1. Ni3Sn-type InTi3: DFT-r2SCAN spin polarisation of the current, negative for the minority spin 0.00 %, lowest plasma frequency of any direction 1.87 eV, highest plasma frequency of any direction 2.70 eV, resistivity times mean free path 24.6 10⁻¹⁶ Ω m², resistivity times mean free path, along the best axis 16.7 10⁻¹⁶ Ω m², resistivity times mean free path, along the worst axis 32.3 10⁻¹⁶ Ω m²
2. KPbO3 (space group Pm-3m): r2SCAN+rVV10 spin polarisation of the current, negative for the minority spin -82 %, root-mean-square Fermi velocity 2.78 10⁵ m/s, lowest plasma frequency of any direction 2.74 eV, resistivity times mean free path 19.5 10⁻¹⁶ Ω m², resistivity times mean free path, along the best axis 19.5 10⁻¹⁶ Ω m², resistivity times mean free path, along the worst axis 19.5 10⁻¹⁶ Ω m²
3. Ni3Ga4 (space group Ia-3d): DFT-r2SCAN spin polarisation of the current, negative for the minority spin 0.00 %, lowest plasma frequency of any direction 3.22 eV, highest plasma frequency of any direction 3.22 eV, resistivity times mean free path 21.1 10⁻¹⁶ Ω m², resistivity times mean free path, along the best axis 21.1 10⁻¹⁶ Ω m², resistivity times mean free path, along the worst axis 21.1 10⁻¹⁶ Ω m²
4. Ag5CdSi (space group P4/mmm): DFT-r2SCAN spin polarisation of the current, negative for the minority spin 0.00 %, lowest plasma frequency of any direction 6.79 eV, highest plasma frequency of any direction 7.21 eV, resistivity times mean free path 10.9 10⁻¹⁶ Ω m², resistivity times mean free path, along the best axis 10.4 10⁻¹⁶ Ω m², resistivity times mean free path, along the worst axis 12.0 10⁻¹⁶ Ω m²
5. Ta2NbB2 (space group P4/mbm): DFT-r2SCAN spin polarisation of the current, negative for the minority spin 0.00 %, lowest plasma frequency of any direction 4.32 eV, highest plasma frequency of any direction 5.39 eV, resistivity times mean free path 15.3 10⁻¹⁶ Ω m², resistivity times mean free path, along the best axis 12.0 10⁻¹⁶ Ω m², resistivity times mean free path, along the worst axis 17.8 10⁻¹⁶ Ω m²
6. N3TiY2 (space group P6_3/mmc): DFT-r2SCAN spin polarisation of the current, negative for the minority spin 0.00 %, lowest plasma frequency of any direction 1.03 eV, highest plasma frequency of any direction 4.27 eV, resistivity times mean free path 19.7 10⁻¹⁶ Ω m², resistivity times mean free path, along the best axis 13.6 10⁻¹⁶ Ω m², resistivity times mean free path, along the worst axis 212.4 10⁻¹⁶ Ω m²
7. cubic Laves phase LaOs2: DFT-r2SCAN spin polarisation of the current, negative for the minority spin 0.00 %, lowest plasma frequency of any direction 4.15 eV, highest plasma frequency of any direction 4.15 eV, resistivity times mean free path 11.1 10⁻¹⁶ Ω m², resistivity times mean free path, along the best axis 11.1 10⁻¹⁶ Ω m², resistivity times mean free path, along the worst axis 11.1 10⁻¹⁶ Ω m²
8. BiF6InNa (space group F-43m): DFT-r2SCAN spin polarisation of the current, negative for the minority spin 0.00 %, lowest plasma frequency of any direction 2.49 eV, highest plasma frequency of any direction 2.49 eV, resistivity times mean free path 33.1 10⁻¹⁶ Ω m², resistivity times mean free path, along the best axis 33.1 10⁻¹⁶ Ω m², resistivity times mean free path, along the worst axis 33.1 10⁻¹⁶ Ω m²